[HSE06+D3(BJ)] trigonal BiSCl (space group P3m1): computed bandgap energy = 2.34 eV; vs measured: BiSCl (SbSI type, Pnma): band gap 1.89 eV